First-principles data

Ru2CoPtAl4 in P4/mmm | PBEsol | E_form: -0.8 eV atom⁻¹
orthorhombic Ni₂SiGe in Pmc2₁ | rev-vdW-DF2 (remark: doubtful: it includes the strain energy of another functional's geometry) | E_form: -0.4 eV atom⁻¹
orthorhombic Ir₃Ru in Imm2 | PET-OMAD-S (machine-learned potential) | E_form: 0.0 eV atom⁻¹
orthorhombic In₃Ga₂PAs₄ in Imm2 | PBE | E_form: -0.3 eV atom⁻¹
hexagonal Pt₆Si₂Ge in P6̄ | r2SCAN | E_form: -0.6 eV atom⁻¹
Mg4ZnO5 in C2/m | PBEsol | E_form: -2.5 eV atom⁻¹
hexagonal YNiAl in P6̄2m | LDA | E_form: -0.6 eV atom⁻¹
Zr2TiSnN4Cl4 in Fmm2 | PBE+D3(BJ) | E_form: -1.4 eV atom⁻¹
orthorhombic ZrPtSi in Pnma | MACE-MPA-0 (machine-learned potential) | E_form: -1.2 eV atom⁻¹
orthorhombic K₃TaNb₂O₉ in Amm2 | MACE-MPA-0+D3(BJ) (machine-learned potential) | E_form: -2.7 eV atom⁻¹
PdTa2S4Te2 in Cm | LAK (remark: doubtful: it includes the strain energy of another functional's geometry) | E_form: -0.7 eV atom⁻¹
antifluorite magnesium plumbide | MACE-MPA-0 (machine-learned potential) | E_form: 0.0 eV atom⁻¹; vs observed: formation enthalpy -52.72 kJ/mol
monoclinic Hf₄S₄TeSe₃ in Cm | MACE-MPA-0 (machine-learned potential) (remark: doubtful: it includes the strain energy of another functional's geometry) | E_form: -1.4 eV atom⁻¹
TaMoSe4 in C2/m | optB88-vdW (remark: doubtful: it includes the strain energy of another functional's geometry) | E_form: -0.7 eV atom⁻¹
monoclinic In₃GaN₄ in Cm | SevenNet-l3i5 (machine-learned potential) | E_form: -0.1 eV atom⁻¹
eta-AuSn₄ in Ccce | rev-vdW-DF2 (remark: doubtful: it includes the strain energy of another functional's geometry) | E_form: -0.1 eV atom⁻¹; vs observed: AuSn4 (η, Aea2): formation enthalpy -38.7 kJ/mol, or -0.0802 eV/atom (273 K)
orthorhombic TiPdSi₂ in Pmc2₁ | MS2 (remark: doubtful: it includes the strain energy of another functional's geometry) | E_form: -0.4 eV atom⁻¹
monoclinic SO₆I₂ in C2/c | PBEsol (remark: doubtful: it includes the strain energy of another functional's geometry) | E_form: -0.8 eV atom⁻¹
InGaB6Sb8 in Amm2 | PBE+D3(BJ) (remark: doubtful: it includes the strain energy of another functional's geometry) | E_form: 0.4 eV atom⁻¹
epsilon-indium monoselenide, 2D sheet, 1-layer | LDA (remark: doubtful: it includes the strain energy of another functional's geometry) | E_form: -0.4 eV atom⁻¹
monoclinic VSn₂S₂Se₄ in C2/m | PBEsol (remark: doubtful: it includes the strain energy of another functional's geometry) | E_form: -0.5 eV atom⁻¹
TiNbCu4 in Amm2 | PBEsol | E_form: 0.0 eV atom⁻¹
FeCoB2 in Pmn21 | PBEsol | E_form: -0.4 eV atom⁻¹
trigonal Cd₈Se₃STe₄ in P3m1 | PBE (remark: doubtful: it includes the strain energy of another functional's geometry) | E_form: -0.5 eV atom⁻¹
NaAg2SbS4 in I-42m | LDA | E_form: -0.4 eV atom⁻¹
trigonal MnHgSeTe in P3m1 | LDA (remark: not the ground state; doubtful: it includes the strain energy of another functional's geometry) | E_form: -0.1 eV atom⁻¹
hexagonal Ta₃NbV₂N₆ in P6̄ | PET-OMat-S (machine-learned potential) | E_form: -1.1 eV atom⁻¹
monoclinic KAgO₂ in P2₁/c | PBEsol | E_form: -0.7 eV atom⁻¹
rhombohedral zirconium carbide (ZrC) in R3m | LDA (remark: doubtful: it includes the strain energy of another functional's geometry) | E_form: -0.6 eV atom⁻¹; vs observed: ZrC (Fm-3m): formation enthalpy -45 kcal/mol (298 K)
orthorhombic Ga₄PSb₃ in Amm2 | LDA | E_form: -0.2 eV atom⁻¹
tetragonal Ga₄PAs₂Sb in P4̄2m | PET-OMat-S (machine-learned potential) | E_form: -0.3 eV atom⁻¹
TiFeB2 in Pmn21 | AM05 (remark: not the ground state; doubtful: it includes the strain energy of another functional's geometry) | E_form: -0.7 eV atom⁻¹